First-principles data

According to PBEsol ΔSCF on HSE06 geometries, a Si atom (bonded to 1 O at 1.67 Å and 3 Si at 2.32 to 2.35 Å; 4.1 Å from the defect's centre; 1.0 Å into the Si from the interface) at a Si vacancy (charge 0; 1.0 Å into the Si from the interface) in a stack of SiO2-covered Si(110) (remark: atoms' shifts narrowly missed their lab check; one small model of the interface; atoms move off their sites; the frozen core made Si's shifts 12% too large in test molecules; not converged with the cell's size) has a Si 2p binding energy shift with respect to the average in the interior of defect-free silicon of 0.57 eV and an initial-state part of ΔE_B(Si 2p) w.r.t. the mean E_B of interior sites in the Si with the defect absent of 0.21 eV.
At the LAK on r2SCAN geometries level, an O atom (bonded to 1 In and 3 Zn; 3.44 Å from the defect) at an O vacancy holding two H (charge 0; as two H on metals; the missing O was bonded to 1 In and 3 Zn; nearest metals Zn at 2.1 Å, Zn at 2.1 Å, Zn at 2.3 Å, In at 2.3 Å and Zn at 3.2 Å) in a-InZnO (In:Zn = 1:3) (remark: such values missed their lab check; a learned potential made the glass) shows a NQCC C_Q for ¹⁷O of 3.42 MHz.
At the transition-state theory on optB88-vdW//r2SCAN+rVV10 (no better than guessing on published processes) level, the initial uptake of MoCl5 after the inhibitor 1-hexyne (100 Pa; a layer with a one-molecule gap in each cell wherever it stays) on bare Mo(110) vs. amorphous Si3N4, NH2 and NH densities 4.3 and 4.3 nm⁻² (precursor partial pressure 10 Pa) (remark: r2SCAN+rVV10 missed its lab check on sticking probabilities; first steps on ideal surfaces, not a film's selectivity; one patch of a glass that a learned potential made; the limits are for a further step that takes 1 s or no time; the slab has a lower form; this approach missed its lab check on selectivity; uptake on Mo(110) is rough; uptake on Si3N4 may be too high) shows a lower limit of log10 r_uptake(Mo(110)) − log10 r_uptake(Si3N4) at 250 °C of -2.3, a lower limit of log10 r_uptake(Mo(110)) − log10 r_uptake(Si3N4) at 400 °C of -5.8, a lower limit of log10 r_uptake(Mo(110)) − log10 r_uptake(Si3N4) at 550 °C of -7.6, an upper estimate of log10 of the uptake rate on Mo(110) relative to Si3N4 at 250 °C of -0.4, an upper estimate of log10 of the uptake rate on Mo(110) relative to Si3N4 at 400 °C of -1.2 and an upper estimate of log10 of the uptake rate on Mo(110) relative to Si3N4 at 550 °C of -1.4.
According to PBE0-D3(BJ)//ωB97X-D3(BJ), the gas-phase dissociative electron attachment e⁻ + Ru(allyl)Cl(CO)3 → RuCl(CO)3 + allyl⁻ (remark: not checked against measurements) has a thermochemical threshold at 0 K of 2.08 eV.
At the DFT (r2SCAN) level, substitutional Cu on the Ru sublattice at the Σ7 (321)/[-111] STGB in CsCl-type RuAl (Ru-site substitution, d = 1.4 Å from the GB plane, GB area per solute 1.00 nm²) (remark: not checked against measurements) shows a segregation energy relative to a substitutional site in bulk RuAl (negative = favorable segregation) of -0.03 eV.
According to scalar-relativistic r2SCAN, a single gas-phase pair of neutral Ne and Ti atoms (lowest electronic state found, relative to the separated-atom limit) (remark: not checked against measurements; r2SCAN's free Ti atom has a configuration that isn't the lowest in CCSD(T)) has an interaction energy ΔE_int at 1.3 Å of 13.01 eV, an interaction energy ΔE_int at 1.4 Å of 8.433 eV, an interaction energy ΔE_int at 1.5 Å of 5.382 eV, an interaction energy ΔE_int at 1.6 Å of 3.484 eV, an interaction energy ΔE_int at 1.8 Å of 1.487 eV and an interaction energy ΔE_int at 2 Å of 0.624 eV.
According to r2SCAN+rVV10, a rutile TiO2/HfO2 (100) superlattice (2 and 1 cation planes in turn, stress-free, space group Pnn2, the ideal rutile cell's axes) (remark: not checked against measurements; the rutile cell can't hold a distortion that may lower it; undoped rutile TiO2 comes out much too soft) has an average Ti polar off-centering along a of 0.000 Å, an average polar displacement of Ti along b of 0.000 Å and a mean polar displacement Δ_Ti along c of 0.147 Å.
According to B3LYP-D4/C-PCM with no outer waters, the aqueous [In(H3SiO4)(OH)(H2O)4]⁺ ion (octahedral, singlet, ligand bound by 1 O, protonated at O ×3; ligand, in any protonation state: silicate) has a length of the O–H bond to the most positive H atom of 0.972 Å, a zero-point vibrational energy (ZPVE) of 417.4 kJ mol⁻¹ and a coordination number of the In center of 6.
At the r2SCAN+rVV10//rev-vdW-DF2 level, the reaction Ir(CH2CHCHCH2)(Cp)* + H* → Ir(CH2CHCHCH2)* + CpH* on Ir(111) (remark: the same calculation in rev-vdW-DF2 missed its lab check; the path may rise further; only an estimate, as no saddle converged) shows an E_TS − E_IS, with the reactants adsorbed separately as the initial state of 1.09 eV.
At the r2SCAN-D4//ωB97X-D3(BJ) level, dissociative ionization of gaseous CCl2Br into CClBr + Cl⁺ + 2 e⁻ by electron impact (remark: not checked against measurements) shows a thermochemical threshold at 0 K of 16.12 eV.
According to HSE06 ΔSCF on r2SCAN+rVV10 geometries, a C atom (bonded to 3 H and C; C-C 1.53 Å; one of 2 alike) of intact adsorbed GaEt3 on bare Si(100), with buckled dimers (p(2×2)) (coverage 0.85 per nm²) (remark: its lab check passed, but had no case like this; at best metastable, as a reacted form is lower) has a C 1s BE (vs. E_vac of the adsorbate-free surface, one-point calibration to experiment) of 288.90 eV.
According to RPBE on r2SCAN geometries, a recoil event initiated on the silicon sublattice of silicon dioxide (α-quartz phase, one run, 39.1 eV primary knock-on atom with 4 bonds to O, 180 atoms, T = 0 K, initial velocity along [0.5 0.5 -1 -0.51] at 36° to one of its bond vectors, aimed 0.7 Å off the O atom 3.4 Å ahead) (remark: not checked against measurements) has a maximum potential energy along the trajectory relative to the perfect crystal of 27.67 eV.
According to ωB97M-V without VV10//ωB97X-D3(BJ), gaseous ZnEt(tBu) (name: (tert-butyl)(ethyl)zinc) (remark: not checked against measurements) has an average static electronic dipole polarizability of 15.6 Å^3.
At the r2SCAN+rVV10 level, Ru6/Ta(110) (lowest-energy 3D or upright configuration) shows a shortest intracluster Ru–Ru distance of 2.45 Å, a shortest adsorbate–Ta(surface) distance of 2.41 Å, a Σq_Bader over the cluster atoms of -3.64 e, a Hirshfeld net spin population N↑ − N↓ of the cluster of 3.9 μB and an E_adh (vs. isolated cluster at its as-adsorbed geometry, positive if bound) of 23.69 eV.
At the r2SCAN with a full core hole level, an O atom (neighbours Ga at 1.83 Å (which has 4 O), Ga at 1.86 Å (5 O), Zn at 1.95 Å (3 O)) in underdense amorphous InGaZnO4 of density 5.24 g/cm³ (quenched structure 3, no defects, broadening of 1 eV, energy axis shifted so the ZnO peak matches experiment) (remark: not checked against measurements; a learned potential made the glass) shows a σ_peak of the O K-edge absorption (single peak) of 1.21 Mb.
At the r2SCAN + T-matrix and Boltzmann transport level, I on C's site in 4H-SiC (P63mc) (4H polytype, hexagonal (h) C site, charge +3, no free-carrier scattering, 1e20 defects/cm³) (remark: this method missed its lab check on dopants that give free carriers; the defect's scattering is probably a little low) shows a mode-averaged phonon-defect scattering rate at 2 THz with only the interatomic force constants (IFCs) perturbed of 0.12 ns⁻¹, a mode-averaged phonon-defect scattering rate at 3 THz with only the interatomic force constants (IFCs) perturbed of 0.65 ns⁻¹, a mode-averaged phonon-defect scattering rate at 4 THz with only the interatomic force constants (IFCs) perturbed of 2.3 ns⁻¹, a mode-averaged phonon-defect scattering rate at 6 THz with only the interatomic force constants (IFCs) perturbed of 23 ns⁻¹, a mode-averaged phonon-defect scattering rate at 8 THz with only the interatomic force constants (IFCs) perturbed of 190 ns⁻¹ and a mode-averaged phonon-defect scattering rate at 12 THz with only the interatomic force constants (IFCs) perturbed of 100 ns⁻¹.
At the r2SCAN+rVV10 level, CF2 over fluorinated rutile SnO2(110) bearing F at 4.7 nm⁻² in terminal and 4.7 nm⁻² in bridging sites (intact molecule, surface coverage 0.78 nm^-2) (remark: at best metastable, as a reacted form is lower in r2SCAN+rVV10; a bond of the surface opens) shows an E_def,surf of 1.97 eV, a distortion energy of the adsorbate, E_dist,ads of 0.08 eV, a ΔE_int of the deformed adsorbate and slab of -2.90 eV, a change in nonlocal dispersion energy on adsorption of -0.22 eV, a change in vibrational zero-point energy (ZPE) due to adsorption of 0.12 eV and a maximum harmonic frequency of the adsorbate of 1261 cm^-1.
According to r2SCAN+rVV10, Ru(EtCp)2 adsorbed on bare NiSi(010), in the setting Pnma, whose b is the shortest axis (coverage 0.44 per nm², intact) (remark: the thin slab distorts; the surface is metastable, as it has a lower form) has a closest bonding distance of adsorbate C to surface Si of 2.18 Å, a largest adsorption-induced change in Ru-C bond length of 0.067 Å, a largest change in C-C bond length on adsorption of 0.046 Å and a largest adsorption-induced change in C-H bond length of 0.022 Å.
According to r2SCAN-D4//ωB97X-D3(BJ), dissociative electron attachment to gas-phase HfCl3(NiPr2) forming NiPr2⁻ and HfCl3 (remark: not checked against measurements) has a thermochemical threshold at 0 K of 3.44 eV.
According to r2SCAN-D4//ωB97X-D3(BJ), gaseous Sn(allyl) (name: (allyl)tin) (remark: not checked against measurements) has a vertical IP of 6.53 eV, an AIE of 6.49 eV, a vertical electron affinity (VEA) of 0.31 eV, an adiabatic EA (anion rearranges during geometry optimization) of 0.76 eV and an anion vertical detachment energy (after anion rearrangement) of 1.29 eV.
According to PBEsol on HSE06 geometries, La on Zr's site in monoclinic ZrO2 (P21/c) (charge +2, spin 3/2, about C1 symmetry, nucleus: O with 3 Zr at 2.14 to 2.20 Å, 1 La at 2.38 Å and 1 O at 2.39 Å, 2.39 Å from the atom with the most spin) (remark: a lower, rearranged state exists; the sign means little, as η is near 1) has a ¹⁷O quadrupole coupling constant of -0.36 MHz.
At the hybrid DFT (HSE06) level, Ga diffusing interstitially in 2H-aluminum nitride (path: the lowest for long-range travel within one plane, charge +3) (remark: a rival form or path lies close; not checked against measurements) shows a migration volume ΔV_m = ∂E_m/∂P of 5.6 Å^3, a ∂E_m/∂ε_biax in the (001) plane, tensile strain positive of -31 meV/%, a lower limit over orientations of the slope of hopping barrier versus tensile strain, uniaxial loading along [100] of -34 meV/% and a max. dE_m/dε over orientations (uniaxial stress ∥ [100], tensile ε > 0) of 22 meV/%.
At the r2SCAN+rVV10 level, wurtzite Al0.67Sc0.33N alloyed with B at 16.7% of the cation sites ((0001)-oriented film at +2% biaxial strain, single Al24Sc16B8N48 special quasirandom structure) (remark: not checked against measurements) shows a piezoelectrically stiffened longitudinal sound velocity along the c axis of 8.22 km/s.
At the RPBE level, O at the fcc Cu Σ9 (114)[1-10] symmetric tilt GB (one solute per 1.08 nm² of boundary area) (remark: the same calculation in r2SCAN missed its lab check) shows a minimum segregation energy over all sites, relative to an interstitial site in bulk Cu (negative if bound) of -0.57 eV.
According to ωB97M-V/C-PCM//B3LYP-D4, the reaction of Si(OH)3-NHSiH3 (SiN cluster model) with liquid water to break the Si-N bond (model with 3 extra explicit waters, reacting associatively in pure water) (remark: this method missed its lab check; in ωB97M-V/SMD it lies below a neighboring minimum, so is no barrier from that side) has a Gibbs free energy of TS2 (Si–N bond cleavage) relative to the separated reactants at 25 °C of 24.7 kJ mol⁻¹.
According to ωB97M-V//ωB97X-D3(BJ), the gas-phase dissociation ZrF4(thf)⁺ (in loosely held pieces) → ZrF3(thf)⁺ + F (thf: tetrahydrofuran) (remark: not checked against measurements) has an energy of dissociation at 0 K of 2.31 eV.
At the DFT (r2SCAN) level, Cl on O's site next to interstitial O in alpha-Al2O3 (R-3c) (in its lowest form at each charge) (remark: not checked against measurements) shows a minimum eigenvalue of the elastic dipole tensor P(q = +1), electron chemical potential at the VBM (positive for a defect that expands the host) of 22.9 eV, a median eigenvalue of P_ij for q = +1 and E_F = E_v (positive = lattice expansion) of 37.8 eV and a maximum principal elastic dipole, charge +1, E_F − E_VBM = 0 (positive for expansion) of 43.1 eV.
At the r2SCAN+rVV10 level, B3-type Al0.75Sc0.25N with Y at 4.17% cation-site occupancy (relaxed lattice parameters and positions (zero stress), one Al34Sc12Y2N48 SQS, no configurational averaging) shows a N effective coordination number of 3.8 and an average bond length l_av of N of 1.944 Å.
At the PBEsol on HSE06 geometries level, a Sc dopant on a Hf site (ScHf) in monoclinic hafnium dioxide (P21/c) (charge 0, spin 1/2, about C1 symmetry, nucleus: Hf with 7 O at 2.04 to 2.23 Å, 2.23 Å from the atom with the most spin) (remark: a lower, rearranged state exists) shows a local spin population from Voronoi analysis of -0.009 electrons.
According to r2SCAN+rVV10, GaMe3 adsorbed on bare TiN(111), ending in Ti (intact molecule, surface coverage 1.08 nm^-2) (remark: this method missed its lab check; the slab's magnetism is unchecked; the slab's magnetism is probably much exaggerated; at best metastable, as a reacted form is lower in r2SCAN+rVV10) has an adsorption energy (negative if bound) of -2.29 eV.
According to HSE06 on r2SCAN geometries, an H atom (neighbours In at 1.70 Å (which has 4 O), In at 2.28 Å (3 O); nearest O at 2.50 and 2.61 Å) at an O vacancy holding one H (charge -1; as H on metal; the missing O was bonded to 4 In; nearest metals In at 1.9 Å, In at 2.1 Å, In at 2.3 Å, In at 2.6 Å and Zn at 3.1 Å) in a-InZnO (In:Zn = 1:1) (remark: such values missed their lab check, which had only other elements; a learned potential made the glass; it may ionize in a larger cell; metals trap two of the electrons, and in HSE06 such forms are almost never as stable as charge +1) has a C_Q (e²qQ/h) of ²H of 0.069 MHz and an EFG asymmetry parameter η of 0.09.
At the ωB97X-D3(BJ) level, the precursor complex for the gas-phase NbCl5 + SiH2 → Nb(SiH2Cl)Cl4 insertion (multiplicity = 1) shows a r(Nb–Cl) of the scissile bond of 2.52 Å, a bond order (Mayer) of the Nb–Cl bond broken on going from reactants to products of 0.59, a Nb–Si distance (bond formed in the reaction) of 3.14 Å, a Nb-Si Mayer bond order (bond formed by the reaction) of 0.29, a Si–Cl distance (bond formed in the reaction) of 2.26 Å and a Si-Cl Mayer bond order (bond formed by the reaction) of 0.69.